Simulation summary

At the r2SCAN+rVV10 level, I4/mmm Sr2TiO4(001) on I-42m Cu2ZnGeSe4(001) shows a work of separation of 0.863 J m⁻², a closest atomic contact across the interface of 1.91 angstrom and an interface dipole potential step ΔV of -1.94 eV.
At the r2SCAN+rVV10 level, Fm-3m VN(100) on Fm-3m CaS(100) (remark: this method failed a lab check: work of separation) shows a work of separation of 0.574 J m⁻².
According to r2SCAN+rVV10, I4/mmm TiAl3(101) on I4/mmm Pt2Si(101) has a work of separation of 3.63 J m⁻², a closest atomic contact across the interface of 2.37 angstrom and a junction contact potential of -0.574 eV.
According to r2SCAN+rVV10, I4/mcm FeSn2(100) on P63mc GaN(10-10) (remark: this method failed a lab check: work of separation) has a work of separation of 2.03 J m⁻².